r2SCAN meta-GGA predicts that NbPd₆Zn in No. 123 has a temperature coefficient of resistance (TCR) at 300 K of 0.35 % per K, a specific electrical resistance at 77 K of 3.2 μΩ·cm, a 8 nm wire resistivity at 300 K along the best of three axes of 28 μΩ·cm, a current-weighted electron mean free path at 300 K of 16 nm, a Drude lifetime τD at T = 300 K of 23 fs and an electronic thermal conductivity κe at 300 K estimated using the Wiedemann-Franz law of 41 W/mK.
PBEsol + SOC gives CaAu in Cmcm a temperature coefficient of resistance (TCR) at 300 K of 0.35 % per K, a specific electrical resistance at 77 K of 3.6 μΩ·cm, a 8 nm wire resistivity at 300 K along the best of three axes of 20 μΩ·cm, a current-weighted electron mean free path at 300 K of 9.4 nm, a Drude lifetime τD at T = 300 K of 13 fs and an electronic thermal conductivity κe at 300 K estimated using the Wiedemann-Franz law of 41 W/mK.